Simulation summary

Task: estimate the LAK + Landauer transport result for the fcc Ir(001)/Ir(001) interface with 6.8 × 10¹⁴ F atoms/cm² between the two sides (stacking from bottom to top, close-packed rows parallel) (remark: the same calculation in r2SCAN missed its lab check on sharp joins of pure metals; an idealized interface; a lower structure may exist).
Answer: RA 0.628 fΩ m², ⟨R⟩, average electron reflection probability 55.4 % and Landauer G/A 0.8833 ×10¹⁵ S/m²

Task: estimate the PBE0-D3(BJ) result for gaseous BiCl2(SMe).
Answer: magnitude of the dipole moment 2.20 D, HOMO level -7.30 eV, computed ε_LUMO − ε_HOMO 5.13 eV, ZPE 107.9 kJ mol⁻¹, S° at T = 298 K 399 J/(mol K) and harmonic frequency of the strongest IR band 317 1/cm

Task: estimate the PBEsol ΔSCF on r2SCAN+rVV10 geometries result for a Cl atom (bonded to Si of the surface; one of 2 alike) of reacted Cl2 (split into 2 × Cl (on Si)) on Si(100)-(2×1):H,OH with one of each on every dimer and all OH along the same edge of the row (surface coverage 0.85 nm⁻²) (remark: other products may be lower).
Answer: Cl 2p3/2 BE (vs. E_vac of the adsorbate-free surface, one-point calibration to experiment) 203.74 eV

Task: estimate the rev-vdW-DF2 result for one bromine atom incorporated substitutionally on the tantalum sublattice 3.3 Å beneath the epsilon-TaN(10-11) surface terminated by nitrogen.
Answer: vertical offset of Br above the highest atoms of the clean substrate -2.74 Å, off-site relaxation distance of bromine 0.67 Å, closest bromine–nitrogen contact distance 2.40 Å, closest bromine–tantalum contact distance 2.43 Å, q_Bader(Br) -0.32 e and largest atomic displacement in the host lattice 0.36 Å

Task: estimate the r2SCAN on r2SCAN+rVV10 geometries result for the adsorbed product of the step O-MoOCl3* + H2S → O-MoOCl2(SH)* + HCl (earlier: MoOCl4 binds at O-H and loses Cl as HCl) on OH-terminated α-cristobalite SiO2(101) bearing 4.9 single Si–OH groups per square nanometer (surface coverage 0.61 nm⁻²) (remark: the product may have lower forms).
Answer: vacuum-level shift upon adsorption (vs. the adsorbate-free surface) 0.11 eV

Task: estimate the HSE06 (partly with r2SCAN force constants) + T-matrix and Boltzmann transport result for interstitial Fe in C (Fd-3m) (charge -1, 1 unpaired electron, no free-carrier scattering, 1e20 defects/cm³) (remark: the same calculation in r2SCAN missed its lab check on dopants that give free carriers; leaves out scattering by the defect's spin or reorientation; rough, as its spin state depends on the k-points).
Answer: κ_lat at room temperature with defect-induced IFC changes alone (defect mass set to zero) 357 W/mK

Q: What does rev-vdW-DF2 give for H_Se defect in a free-standing 1T-SnSe2 monolayer (remark: depends on the cell's size; a lower bound, as the guest's own compounds aren't counted; not checked against measurements)?
A: The ΔE_f, neutral charge state, Sn-rich, H supplied by H2 gas is 0.86 eV and the ΔE_f, neutral charge state, Se-rich, H supplied by H2 gas is 1.26 eV.

Q: What does optB88-vdW//rev-vdW-DF2 give for the reaction Ti(N(CH3)2)2Cl2* + AlI2* → Ti(N(CH3)2)2Cl* + AlClI2* on Al-terminated Al3Ti(110) (remark: the same calculation in rev-vdW-DF2 missed its lab check; further bonds break past the saddle)?
A: The activation energy E_a (reference: reactants adsorbed separately) is 0.53 eV.

Task: estimate the RPBE//rev-vdW-DF2 result for the dissociation of adsorbed Ni(CO) into adsorbed Ni and adsorbed CO on the mixed Al/Ni-terminated NiAl(110) surface.
Answer: forward activation barrier from the adsorbed reactant 0.85 eV

Task: estimate the r2SCAN + harmonic transition-state theory result for interstitial Cl diffusion in tantalum (Im-3m) (HCl/H2 atmosphere at 1 bar per gas, treated as a dilute solid solution with no compound precipitation) (remark: not checked against measurements).
Answer: log10 permeability in atoms/(m·s) at 100 °C -30.8, log10 permeability in atoms/(m·s) at 400 °C -9.5 and log10 permeability in atoms/(m·s) at 800 °C 0.4

Task: estimate the HISS result for a regular O atom near the interface of amorphous SiO2 on amorphous InGaZnO4 (3.3 Å into the amorphous InGaZnO4 from interface 1, total charge +1, reaction: O-H → H on another O, sought towards the channel's middle) (remark: one path at one site in one model; may include a change elsewhere in the stack; not checked against measurements).
Answer: E_a (forward) 0.28 eV

Q: What does CCSD(T)//ωB97X-D3(BJ) give for the gas-phase dissociative ionization e⁻ + MoO2(NH2) → MoO(NH2)⁺ + O + 2 e⁻ (remark: not checked against measurements; some of this molecule's thresholds have a large triples correction)?
A: The thermochemical reaction threshold ΔE(0 K) is 14.35 eV.

Task: estimate the ωB97M-V//ωB97X-D3(BJ) result for e + YH2(NH2) → H + YH(NH2)+ + 2e (dissociative ionization, gas phase) (remark: not checked against measurements).
Answer: thermochemical reaction threshold ΔE(0 K) 8.86 eV

Task: estimate the r2SCAN+rVV10 result for the removal of one surface atom as SiI(g) on Si0.5Ge0.5(100)-(2×1) with one H per dimer atom, after substituting I for 6.5 H per nm² (in-plane supercell area: 1.23 nm2) (remark: not checked against measurements; an upper bound; one random arrangement of the alloy).
Answer: minimum removal energy over the sites sampled, any ligands coming from the surface 5.37 eV

Task: estimate the PBEsol ΔSCF on HSE06 geometries result for an O atom (bonded to 3 Al at 1.77 to 1.88 Å; 2.3 Å from the defect's centre; 3.7 Å into the amorphous Al2O3 from the interface) at interstitial H (charge -1; 2.2 Å into the amorphous Al2O3 from the interface) in a stack of amorphous Al2O3/amorphous SiO2 heterostructure (remark: atoms' shifts narrowly missed their lab check; one small model of the interface; includes a wider rearrangement of the stack).
Answer: ΔBE (O 1s, same atom, with defect minus without) 0.45 eV, initial-state contribution to the O 1s core-level shift relative to the same atom without the defect 0.34 eV and final-state (screening) contribution to the O 1s binding energy shift relative to the same atom in the defect-free structure 0.11 eV

Q: What does r2SCAN+rVV10//rev-vdW-DF2 give for an adlayer of NO on Ni/Si-terminated NiSi(111) (1.16 nm² cell) (remark: not checked against measurements; the surface itself rearranges; lies above a mixture of thinner and denser layers in rev-vdW-DF2; may be too high, as it was run without spin)?
A: The average adsorption energy per adsorbate at a coverage of 6.0 nm⁻² (negative if bound) is -2.47 eV.

Task: estimate the r2SCAN+rVV10 result for Ti(NMe2)4 adsorbed on Mo(110), with half a layer of O in threefold hollows (2×1) (coverage 0.89 per nm², intact) (remark: at best metastable, as a reacted form is lower in r2SCAN+rVV10).
Answer: shortest interfacial N-Mo bond, adsorbate N to substrate Mo 2.35 Å, shortest interfacial Ti-O bond, adsorbate Ti to substrate O 2.07 Å, largest adsorption-induced change in Ti-N bond length 0.335 Å and largest adsorption-induced change in C-N bond length 0.031 Å

Task: estimate the B2GP-PLYP-D3(BJ)//ωB97X-D3(BJ) result for the gas-phase ion-pair formation e⁻ + FeCp(CO) → Fe(CO)⁺ + Cp⁻ + e⁻ (remark: not checked against measurements; spin-contaminated).
Answer: thermochemical reaction threshold ΔE(0 K) 8.40 eV

Task: estimate the HSE06 result for substitutional Li on the Zn site next to a vacant O site in IGZO (P2/m) (Ga and Zn ordered in rows, charge 0, spin 1/2, on the O site with 3 In and 1 Zn at a mean 2.12 Å, about Cs symmetry, nucleus: In with 5 O at 2.13 to 2.19 Å, with the most spin) (remark: this charge is never the stable one; the isotropic part lacks core polarization).
Answer: isotropic hyperfine coupling constant a_iso for ¹¹⁵In 1338 MHz and anisotropic ¹¹⁵In hyperfine interaction constant b (A∥ = a + 2b) 36.1 MHz

Task: estimate the HSE06 result for one extra H2O molecule (intact or dissociated into two OH groups) in amorphous In-Ga-Zn-O (In:Ga:Zn = 5:1:6) (remark: a learned potential made the glass; not checked against measurements, and a related check on crystals missed).
Answer: standard deviation over sites beside voids of the energy as two hydroxyls less that as the whole molecule 0.38 eV

Q: What does ωB97X-D3(BJ) give for the gas-phase oxidative addition IrCp(CO) + HI → IrHCpI(CO)?
A: The Hirshfeld charge on Ir in the product is 0.10 e.

Q: What does B2GP-PLYP-D3(BJ)//ωB97X-D3(BJ) give for the gas-phase dissociative electron attachment e⁻ + SiHMe3 → SiHMe2 + CH3⁻ (remark: not checked against measurements)?
A: The thermochemical reaction threshold ΔE(0 K) is 3.84 eV.

Q: What does r2SCAN+rVV10 give for a free-standing (101) film of 5 cation layers cut from tetragonal (P42/nmc) ZrO2 (indexed on a 3.6 × 3.6 × 5.2 Å cell, with 3 HCl taken up on each face per 45 Å² cell) (remark: not checked against measurements)?
A: The average bond length of 4-fold coordinated surface O is 2.26 Å, the Bader partial charge averaged over surface oxygen atoms bridging 4 cations is -1.34 e, the ⟨d_M–OH⟩ for surface μ_3-OH is 2.28 Å, the Bader group charge averaged over surface OH species with 3-fold cation coordination is -0.69 e, the average metal–H2O bond length of surface μ_1-H2O is 2.31 Å and the average Bader charge per surface H2O with 1 cation neighbor is 0.00 e.

Q: What does ωB97X-D3(BJ) give for gaseous GaH2⁻ (singlet, anion of: gallium dihydride)?
A: The harmonic vibrational wavenumber (mode 1 of 3, in increasing order) is 795 1/cm, the harmonic vibrational wavenumber (mode 2 of 3, in increasing order) is 1401 1/cm and the harmonic vibrational wavenumber (mode 3 of 3, in increasing order) is 1412 1/cm.